First-principles data

At the WC level, monoclinic Cu4Cd2SiGeS8 [Pm, monoclinic] shows a directional harmonic mean hole mass ⟨1/m_h*⟩⁻¹ of 0.457 m_0.

According to r²SCAN, cubic Sr2RuH6 [Fm-3m, cubic] has a min. optical phonon freq. at Γ (imag. as negative) of 136.2 cm⁻¹, an average high-frequency dielectric constant of 4.002, a long-wavelength index of refraction (isotropic average) of 2.001 and an optical anisotropy Δn (n_e − n_o) of 0.000.

According to HSE, cubic TiRh3 [Pm-3m, cubic] ([111] axis strained uniaxially by -1.5%) (remark: without LO-TO splitting) has a highest Γ-point phonon frequency of 246 cm⁻¹.

At the GGA-PBEsol level, tetragonal WRh2Al [I4/mmm, tetragonal] shows a min. optical phonon freq. at Γ (imag. as negative) of 108.2 cm⁻¹.